First-principles data

C22H12N2O2S [P-1, no. 2], at a pressure of 2 GPa by HSE06+D3(BJ) (remark: doubtful) -> electron effective mass 3.87 mₑ
Be2HgZnTeSe3 [Cm], -1.6% biaxial strain in the (001) plane by r²SCAN -> electron effective mass 0.16 mₑ
CuAg3Se2 [R-3m, no. 166] by GGA-PBEsol -> electron effective mass 0.30 mₑ
ordered Hg0.2Zn0.8S [I-4, no. 82] by HSE06 -> electron effective mass 0.18 mₑ
BaPb2Te3 [P-3m1], +0.5% biaxial strain in the (0001) plane by r²SCAN -> electron effective mass 0.21 mₑ
BiSbSe3 [Cc, no. 9] by GGA-PBEsol (remark: doubtful: the gap is so narrow that the bands may be inverted) -> electron effective mass 0.50 mₑ
AgY3As2Te2 [P-4m2] by optPBE-vdW -> electron effective mass 1.00 mₑ
ordered ZnSe0.5Te0.5 [Cm, no. 8] by LDA -> electron effective mass 0.07 mₑ
La3Au3Sb2AsH3 [R3] by HSE06 -> electron effective mass 0.27 mₑ
C4H12F4O2Se2Pb2 [P-1, no. 2], at a pressure of 4.5 GPa by LDA (remark: doubtful) -> electron effective mass 0.89 mₑ
Sn2PbBaO6 [Amm2, no. 38] by r²SCAN -> electron effective mass 0.28 mₑ
Cd5S4Se [R3m], -1% biaxial strain in the (0001) plane by r²SCAN -> electron effective mass 0.14 mₑ